Q: What does r2SCAN meta-GGA give for Mn6Sc2S9 in P-31m?
A: The maximum local magnetic moment is 4.29 μB, the saturation magnetization is 0.00 T and the energy of the lowest non-ferromagnetic order relative to the ferromagnetic state is -63 meV per magnetic atom.

Task: estimate the r²SCAN+U result for lithium orthovanadate in I-42m, No. 121.
Answer: crystallographic density Dx 2.69 g/cm^3

Task: estimate the Boltzmann equation in r²SCAN+rVV10 result for the cesium rubidium indium arsenide CsRb2InAs2 in Ibam, No. 72 (temperature: 300).
Answer: Tr(κL)/3 at 300 K from DFT (r2SCAN) and the Boltzmann transport equation 0.49 W m⁻¹ K⁻¹, worst-direction phonon thermal conductivity kph at 300 K (Boltzmann transport, r2SCAN) 0.37 W m⁻¹ K⁻¹, max-to-min anisotropy ratio of the phonon thermal conductivity at 300 K from r²SCAN BTE calculations 1.73, r2SCAN+vdW average phonon linewidth-to-frequency ratio at 300 K 5.1 % and relative coherence contribution to the lattice thermal conductivity at 300 K (dispersion-corrected r2SCAN) 23 %

Task: estimate the r2SCAN meta-GGA result for the barium rhodium germanide BaRh2Ge2 in I4/mmm, No. 139.
Answer: crystallographic density Dx 7.58 g/cm^3, energy above the convex hull of competing phases -102 meV/atom, cohesion energy 4.96 eV atom⁻¹ and density of states at the Fermi level 0.22 per eV per atom

Q: What does Boltzmann equation in PET-MAD, on a structure that the potential relaxed and DFT didn't give for the copper palladium oxide CuPdO2 in I4_122, No. 98 (temperature: 300)?
A: The relative weight of the Wigner coherence term in κ_lat at 300 K (BTE with an ML interatomic potential) is 1.00 %, the fraction of the scattering of heat-carrying phonons arising from four-phonon (4ph) processes at 300 K in a Boltzmann transport calculation with a machine learning interatomic potential (MLIP) is 12.0 %, the Λ at κ_cum/κL = 0.5 (MLP-based phonon BTE, 300 K) is 115.6 nm, the phonon thermal conductivity along a at 300 K from the BTE with MLIP force constants is 33.27 W m⁻¹ K⁻¹, the lattice contribution to the thermal conductivity along b at 300 K (Boltzmann transport, ML interatomic potential) is 33.27 W m⁻¹ K⁻¹ and the lattice thermal conductivity along the c axis at 300 K (BTE, MLIP) is 33.92 W m⁻¹ K⁻¹.

Q: What does r2SCAN meta-GGA give for RuAl2 intermetallic in I4/mmm, No. 139?
A: The B0 is 185 GPa.

Q: What does r2SCAN meta-GGA give for calcium arsenate in P2_1/c, No. 14?
A: The V/N is 14 Å³/atom.

Task: estimate the r²SCAN+rVV10 result for the erbium gallium silicide Er15Ga2Si14 in Imm2, No. 44 (remark: 4f moments left out).
Answer: net spin moment 0.0 μB/atom